Computed values

| Compound | Space group | Case | Functional | Remark | Result |
|---|---|---|---|---|---|
| cubic Ca2NH | Fd-3m | Vac_Ca^{×} defect, 32 atoms per supercell | PBEsol+SOC | - | net spin moment of the cell 2 μB; largest spin moment on one atom 0.376 μB; largest orbital moment on one atom, in size 0.001 μB |
| cubic Gd3Cu3Sb4 | I-43d | Sb_Cu^{×} defect, 40 atoms per supercell | PBEsol | doubtful | net spin moment of the cell 82.62 μB; largest spin moment on one atom 6.936 μB |